First-principles data

r2SCAN+U run on PbNp(PO4)2 (R-3, no. 148) finished: mean atoms-in-molecules (AIM) basin volume for Pb = 21.2 Å3, mean atoms-in-molecules (AIM) basin volume for Np = 16.4 Å3, mean atoms-in-molecules (AIM) basin volume for P = 2.8 Å3, mean atoms-in-molecules (AIM) basin volume for O = 14.4 Å3
r2SCAN meta-GGA run on intermetallic Ca3Pd4Ga2 (C2/m, no. 12) finished: mean atoms-in-molecules (AIM) basin volume for Ca = 14.7 Å3, mean atoms-in-molecules (AIM) basin volume for Pd = 26.0 Å3, mean atoms-in-molecules (AIM) basin volume for Ga = 20.5 Å3